formula  symmetry  theory  remark  energy of mixing from ScNi4Au and ScPt4Au in the F-43m structure [meV/atom]
ScNiPt3Au  R3m  MACE-MPA-0 (machine-learned potential)  doubtful: the cell and its end members may not have kept one structure  -54.80
ScNi2Pt2Au  Imm2  MACE-MPA-0 (machine-learned potential)  doubtful: the cell and its end members may not have kept one structure  -64.76